Calculated properties

α-cristobalite SiO2(101) slab bearing 4.9 single silanols (≡Si-OH) per square nanometer of surface, band of the bend of OH bonded to Hf and Si (mixed with the Si-O stretch of O bonded to Hf and Si; 2 modes per cell) at the reacting site after the step O-HfI3* + NH3 → O-HfI2(NH2)* + HI (earlier: HfI4 binds at O-H and loses I as HI), slab model with a cell area of 1.6 nm²
functional: DFT-PBEsol
remark: such values missed their lab check in r2SCAN+rVV10; another conformer than in r2SCAN+rVV10; the product may have lower forms
intensity-weighted centroid of the harmonic frequencies: 1000 cm-1

β-Si3N4(0001) with 6.0 NH2 and 6.0 NH per nm², band of the Si-N stretch of NH2 bonded to Si (mixed with the motion of the slab's own bonds; one mode per cell) at the reacting site before the step N-H* + SiCl4 → N-SiCl3* + HCl, 1.5 nm² cell
functional: rev-vdW-DF2
remark: such values missed their lab check in r2SCAN+rVV10
harmonic normal-mode frequency: 815 cm-1

clean (2 × 1) Si(001) surface, band of the Sn-B stretch of BH2 bonded to Si and Sn (one mode per cell) at the reacting site after the step BH3(g) → BH2* + H* (at the two atoms of one dimer (bare Si and bare Sn)), slab model with a cell area of 2.4 nm²
functional: DFT-PBEsol
remark: the product may have lower forms
harmonic normal-mode frequency: 452 cm-1